We ran PET-OMat-S+D3(BJ) (machine-learned potential) on InTe (R3m) and found that its shear modulus (Hill average) is 13.03 GPa, its Young's modulus (Hill average) is 33.20 GPa, its elastic constant C11 is 50.78 GPa, its elastic constant C12 is 18.49 GPa, its elastic constant C13 is 12.89 GPa and its elastic constant C33 is 35.16 GPa.
When CuTe (P63/mmc) is calculated with MS2 (remark: doubtful: it includes the strain energy of another functional's geometry), the energy relative to the Pmmn structure is 58.81 meV/atom.
When W$_{2}$S$_{3}$Se (R3m) is calculated with optB88-vdW (remark: doubtful: it includes the strain energy of another functional's geometry), the energy of formation is -0.89 eV per atom.
We ran PBEsol on BeCd2HgTe4 (Pm) (+1.5% biaxial strain in the (010) plane) and found that its theoretical band gap is 0.33 eV.
When InS (P6$_{3}$/mmc) is calculated with PBE+D3(BJ), the bulk modulus is 30 GPa.
We ran GW (G0W0@LDA) on Mg3Sb2 (P-3m1) and found that its theoretical smallest direct gap is 1.622 eV.
We ran PET-OMat-S (machine-learned potential) on 10H-ZnS ((10$\bar{1}$0) plane strained biaxially by +3%, remaining dimensions unchanged) and found that its energy relative to the unstrained cell is 17.32 meV/atom and its mean in-plane stress, positive in tension is 4.280 GPa.
When ZrHfCN (Cm) is calculated with r²SCAN, the volume is 12.3 Å³ per atom.
When TaNb2CN2 (Imm2) (+3% biaxial strain in the (001) plane) is calculated with PBEsol, the density of states within about 0.2 eV of the Fermi level is 0.409 states/eV per atom, the energy relative to the unstrained cell is 33.06 meV/atom and the mean in-plane stress, positive in tension is 15.90 GPa.
When Ga$_{3}$SbN$_{4}$ (P3m1) is calculated with LDA, the theoretical band gap is 0.00 eV.
We ran PBEsol on BaMn$_{2}$Bi$_{2}$ (I4/mmm) (lattice fixed to that of BaMn$_{2}$Sb$_{2}$) and found that its net moment is 1.43 μB per atom.
When Ga$_{6}$PAs$_{5}$ (P3m1) ((10$\bar{1}$0) plane strained biaxially by +2.4%, remaining dimensions unchanged) is calculated with GFN1-xTB (tight binding), the energy relative to the unstrained cell is 11.33 meV/atom and the mean in-plane stress, positive in tension is 3.009 GPa.
We ran r²SCAN on Sn$_{2}$Ge$_{5}$Si (P3m1) and found that its volume is 25.4 Å³ per atom.
We ran PBEsol on WSi$_{3}$O$_{8}$ (C2) (ε_[001] = -2%, uniaxial) and found that its longest distance from W to its first shell of neighbours is 1.872 Å and its mean transverse strain is 0.091 %.
We ran PBEsol on PbS$_{2}$O$_{5}$ (P2$_{1}$/c) (lattice fixed to that of PbSe$_{2}$O$_{5}$) and found that its mean distance to the nearest neighbour is 1.658 Å and its mean distance from the S site to its 3 nearest neighbours is 1.585 Å.
When Hg$_{2}$SeS (P$\bar{4}$m2) is calculated with Stillinger-Weber (force field), the lowest optical phonon at the zone centre (negative if imaginary) is 69.80 cm⁻¹.